Computed values

crystal & system & method & remark & isotropic ⁷⁵As hyperfine coupling a [MHz] & axial ⁷⁵As hyperfine coupling b (A∥ = a + 2b) [MHz] \\
\hline
cubic GaAs & Si-Zn pair (Si$_\text{As}$–Zn$_\text{Ga}$), charge -1, spin 1/2, about C3v symmetry, nucleus: As with 1 Zn at 2.43 Å and 3 Ga at 2.43 to 2.44 Å, 4.02 Å from the atom with the most spin, mean of 3 alike & r2SCAN on HSE06 geometries & the isotropic part lacks core polarization; in a test radical the isotropic part was over 25% off the all-electron value & 29.4 & 13.3 \\